Calculated properties

HfGa2Al [I4/mmm] by DFT-PBEsol -> elastic Debye temperature 397.0 K
Pt5Au [P2/m] by DFT-HSE06 -> calculated band gap 0.00 eV